According to rev-vdW-DF2, the reaction Mo(CH2CHCH2)Cp(CO)2(g) + 18 N2O(g) → Mo(s) + 10 CO2(g) + 5 H2(g) + 18 N2(g) (remark: this method missed its lab check, putting depositions too far uphill) has an electronic energy of reaction of -41.30 eV, a ΔG_rxn (200 °C, each gas at 1 bar) of -52.18 eV, a ΔG_rxn (300 °C, each gas at 1 bar) of -54.10 eV and a ΔG_rxn (400 °C, each gas at 1 bar) of -56.07 eV.